r2SCAN+rVV10 run on CaH4P2O8 (P-1) finished: total magnetic moment per atom = 0.0 μ_B/atom